Calculated properties

RPBE//rev-vdW-DF2 predicts that the reaction Ru(C6H6)(tmm)(g) + 10 HCOOH(g) → Ru(s) + 20 CO(g) + 16 H2(g) (tmm: trimethylenemethane) (remark: this method missed its lab check, putting depositions too far uphill) has a ΔE_elec of reaction of 19.61 eV, a ΔG at 200 °C with each gas at 1 bar of -1.17 eV, a ΔG at 300 °C with each gas at 1 bar of -4.63 eV and a ΔG at 400 °C with each gas at 1 bar of -8.12 eV.
optB88-vdW//rev-vdW-DF2 predicts that the reaction MoOCl4(g) + 2 SiH(CH3)3(g) → Mo(s) + 2 SiCl2(g) + CO(g) + 5/2 H2(g) + 5 CH3(g) (remark: this method missed its lab check, putting depositions too far uphill) has a ΔE_elec of reaction of 13.99 eV, a ΔG at 200 °C with each gas at 1 bar of 7.74 eV, a ΔG at 300 °C with each gas at 1 bar of 6.64 eV and a ΔG at 400 °C with each gas at 1 bar of 5.55 eV.
optB88-vdW//rev-vdW-DF2 gives the reaction 1/2 [RhCl(PF3)2]2(g) + 1/6 SiH4(g) → Rh(s) + 2 PF3(g) + 1/6 SiCl2(g) + 2/3 HCl(g) (remark: this method missed its lab check, putting depositions too far uphill) a ΔE_elec of reaction of 1.09 eV, a ΔG at 200 °C with each gas at 1 bar of -0.70 eV, a ΔG at 300 °C with each gas at 1 bar of -1.04 eV and a ΔG at 400 °C with each gas at 1 bar of -1.37 eV.
optB88-vdW//rev-vdW-DF2 predicts that the reaction Ir(acac)3(g) + 9/2 CH3OH(g) → Ir(s) + 6 CH3CHO(g) + 3/2 C2H4(g) + 9/2 HCHO(g) (acac: acetylacetonate) (remark: this method missed its lab check, putting depositions too far uphill) has a ΔE_elec of reaction of 6.73 eV, a ΔG at 200 °C with each gas at 1 bar of 0.36 eV, a ΔG at 300 °C with each gas at 1 bar of -0.76 eV and a ΔG at 400 °C with each gas at 1 bar of -1.87 eV.